DFT results

## Ta2Os (space group P-3m1)
DFT (PBE) results
density: 18.31 g/cm³
energy above competing phases: 19 meV/atom
cohesive energy: 8.53 eV/atom
states at Fermi level: 0.41 per eV per atom

## Yb3SbN (space group Pm-3m)
DFT (r2SCAN) results
bulk modulus: 74 GPa